Computed values

| compound | system | functional | remark | energy change per molecule on reaction of the gas with the uncoated surface (negative if energy is released) [eV] |
|---|---|---|---|---|
| bare Ag(111) | ordered monolayer of the alkyne C8H6 (R-C≡CH → RCC* + ½ H2, R = phenyl), 3.97 molecules per nm², 2 per cell | optB88-vdW on rev-vdW-DF2 geometries | not checked against measurements | -0.53 |